Task: estimate the mBEEF result for SnCo$_{6}$Hf (space group P4/mmm).
Answer: calculated electronic band gap 0.00 eV